{"compound": "tetragonal HgZnS4C4N4", "space_group": "I-4, no. 82", "method": "r2SCAN, of the electrons alone, at long wavelengths", "refractive index": 1.839, "birefringence": 0.184}
{"compound": "tetragonal SnHg2Li", "space_group": "P4/mmm, no. 123", "method": "r2SCAN", "volume [Å³ per atom]": 22}